When undoped ZnS (4H, P63mc) is measured, the band gap is 3.85 eV.
Task: estimate the HISS result for Zn-site Sn (Sn_Zn) (site 1 of 2) in 4H-ZnS (6.25% Sn).
Answer: calculated largest gap near EF 2.001 eV and calculated highest occupied to lowest unoccupied eigenvalue gap 2.001 eV

Task: estimate the r2SCAN result for the La₆NiSn₂ (111) surface in Fm3̄m (17.6 Å film).
Answer: electronic DOS in a window of about ±0.2 eV centered on the Fermi energy 1.079 states/eV per atom

Task: estimate the HSEsol result for the Ba₂As (100) surface in I4/mmm (7.4 Å film).
Answer: electronic DOS in a window of about ±0.2 eV centered on the Fermi energy 0.492 states/eV per atom

Q: What does HSE06 give for the Sc₃Ru₂Co (010) surface in Cmmm (19.9 Å film) (remark: doubtful: it includes the strain energy of another functional's geometry)?
A: The surface energy σ is 2.18 J m-2.

Task: estimate the HSE06 result for Y-site La (La_Y) in Y₃In₃ZrTe₈ in R3̄m (1 in 6).
Answer: calculated highest occupied to lowest unoccupied eigenvalue gap 0.016 eV

Q: What does PBEsol0 give for Mn substituting for Rh in KRhTe2 in R-3m (1 in 7)?
A: The calculated largest gap near EF is 1.115 eV, the calculated highest occupied to lowest unoccupied eigenvalue gap is 0.000 eV, the net spin magnetic moment per cell is 4 Bohr magnetons and the largest local magnetic moment (spin contribution) is 4.435 Bohr magnetons.

Task: estimate the LDA result for the (11-20) surface of Y3ScC2Se2 in P3m1 (3.7 Å film).
Answer: ionization potential (IP) 3.98 eV

Task: estimate the PBEsol+SOC result for Ca₂RuCuO₆ in R3.
Answer: net magnetization 0.10 μ_B/atom

Task: estimate the r2SCAN result for LaPd₂ZnHg in F222.
Answer: density ρ 9.824 g/cm3, mean nearest-neighbor separation 2.784 Å, average bond length from Zn to its 8 closest atoms 2.807 Å and average bond length from Hg to its 8 closest atoms 2.807 Å

Q: What does r2SCAN give for a neutral H interstitial in La4SnAsS2 in P2/m (32-atom cell)?
A: The electronic DOS in a window of about ±0.4 eV centered on the Fermi energy is 0.296 states/eV per atom.

Q: What does HSE12s give for the ScAg₂InO₄ (101̄0) surface in P3̄m1 (11.2 Å film)?
A: The calculated minimum direct band gap is 2.826 eV.

Experimentally, undoped ZnS0.5Te0.5 (alloy) has a band gap of 2.36 eV.
Task: estimate the PBEsol result for a neutral Te vacancy (V_Te) (site 2 of 2) in ordered ZnS₀.₅Te₀.₅ in R3m (32-atom cell).
Answer: calculated highest occupied to lowest unoccupied eigenvalue gap 0.190 eV and calculated largest gap near EF 0.203 eV

Q: What does DD-RSH-CAM give for Ga₄Al₂PAs₅ in P1?
A: The calculated largest gap near EF is 1.833 eV and the calculated highest occupied to lowest unoccupied eigenvalue gap is 1.833 eV.

Task: estimate the r2SCAN+rVV10 result for Hf₂PtS₃Se₃ in Cm.
Answer: mh* (harmonic average over directions) 0.416 m0

Q: What does LDA give for the Nb₄VSn₂ (101̄1) surface in R3̄m (8.0 Å film) (remark: doubtful: it includes the strain energy of another functional's geometry)?
A: The surface energy σ is 2.56 J m-2.

Q: What does r2SCAN give for the Nb₅W₄Al (101) surface in P4/mmm (6.4 Å film)?
A: The surface energy σ is 3.22 J m-2.

Q: What does HSE06 give for Co₂Al₃ in R3̄m?
A: The calculated Eg is 0.00 eV.

Task: estimate the r2SCAN result for the SrCuSb (112̄0) surface in P6₃/mmc (8.9 Å film).
Answer: ionization potential (IP) 3.71 eV

Task: estimate the SOGGA result for a (001) surface slab of TiPSe (about 12 Å thick (on the ordered crystal's own axes), with S for the outermost Se).
Answer: vacuum work function 4.91 eV

In the lab, undoped YCuO2 (phase not stated) shows an optical gap of 3.5 eV.
Task: estimate the HSE06 result for Cu-site Au (Au_Cu) in delafossite YCuO₂ in R3̄m (1 in 7).
Answer: calculated largest gap near EF 3.860 eV and calculated highest occupied to lowest unoccupied eigenvalue gap 3.860 eV

Q: What does r2SCAN+D3(BJ) give for the (001) surface of tetragonal YNbO4 in I41/a (10.9 Å film)?
A: The surface energy σ is 1.20 J m-2.

Q: What does r2SCAN+D3(BJ)-ATM give for a neutral Ti-on-Sr antisite in Sr2TiRuO6 in Fm-3m (40-atom cell, from the pure elements) (remark: doubtful: it includes the strain energy of another functional's geometry)?
A: The E_form is 1.56 eV.

Task: estimate the HSEsol result for the SrCaSn (110) surface in F4̄3m (16.3 Å film).
Answer: ionization potential (IP) 3.50 eV

Q: What does r2SCAN give for Zn-site Pb (Pb_Zn) in ZnAl₂O₄ spinel in Fd3̄m (1 in 4)?
A: The calculated largest gap near EF is 2.279 eV and the calculated highest occupied to lowest unoccupied eigenvalue gap is 2.279 eV.